When PaRuSi<sub>2</sub> [Cmcm] is calculated with r²SCAN, the average volume per atom is 17 Å3/atom.
We ran GGA-PBE on Ba<sub>3</sub>YB<sub>3</sub>N<sub>6</sub> [R-3m] and found that its average volume per atom is 18 Å3/atom.
When Tl<sub>2</sub>Zn<sub>3</sub>S<sub>4</sub> [Ibam] is calculated with r²SCAN, the average volume per atom is 23 Å3/atom.
We ran r2SCAN+rVV10 on PbSb<sub>2</sub>F<sub>12</sub> [Pa-3] and found that its average volume per atom is 15 Å3/atom.
We ran GGA-PBE on CsCaNi4As4 [P4/mmm] and found that its average volume per atom is 20 Å3/atom.
When ZrGeP [P4/nmm] is calculated with r²SCAN, the average volume per atom is 18 Å3/atom.
We ran r2SCAN+rVV10 on CaSiSe3 [P21/c] and found that its average volume per atom is 27 Å3/atom.
We ran GGA-PBEsol on Zr<sub>3</sub>AlC<sub>2</sub> MAX phase and found that its average volume per atom is 16 Å3/atom.
When ordered Hf<sub>0.5</sub>Zr<sub>0.5</sub>Sb [P2<sub>1</sub>] is calculated with r²SCAN, the average volume per atom is 22 Å3/atom.
When Ca<sub>5</sub>Pt<sub>3</sub> [I4/mcm] is calculated with r²SCAN, the average volume per atom is 25 Å3/atom.
We ran r²SCAN on TaNbC2 [P63/mmc] and found that its average volume per atom is 11 Å3/atom.
We ran r²SCAN on Mg<sub>4</sub>Ga<sub>3</sub>B<sub>6</sub> [R-3m] and found that its average volume per atom is 12 Å3/atom.